Simulation summary

With r2SCAN + T-matrix and Boltzmann transport, we obtain for a substitutional Cu impurity at the B site in boron nitride [No. 216] (charge state -1, 1 unpaired electron, free-carrier scattering neglected, defect concentration 1 × 10²⁰ cm⁻³) (remark: this method missed its lab check on dopants that give free carriers; the defect's scattering is probably a little low; leaves out scattering by the defect's spin or reorientation; rough, as its electronic state depends on the k-points; the force constants are rough) a mean inverse phonon lifetime at 3 THz from defect-induced force-constant changes alone of 0.42 ns⁻¹, a mean inverse phonon lifetime at 4 THz from defect-induced force-constant changes alone of 1.5 ns⁻¹, a mean inverse phonon lifetime at 6 THz from defect-induced force-constant changes alone of 10 ns⁻¹, a mean inverse phonon lifetime at 8 THz from defect-induced force-constant changes alone of 69 ns⁻¹, a mean inverse phonon lifetime at 12 THz from defect-induced force-constant changes alone of 240 ns⁻¹ and a mean inverse phonon lifetime at 16 THz from defect-induced force-constant changes alone of 140 ns⁻¹.
Calculations on a defect pair of a substitutional Mg impurity at the Al site and H at an interstitial site in aluminum nitride (total spin moment of 1 μB in the +1 charge state and 0 μB in the 0 charge state) with r2SCAN meta-GGA (remark: one charge would lose its carrier to a band; such barriers missed their lab check, and real ones can be far lower) yield a classical activation energy for hole capture at charge 0, from the CC diagram of 0.21 eV.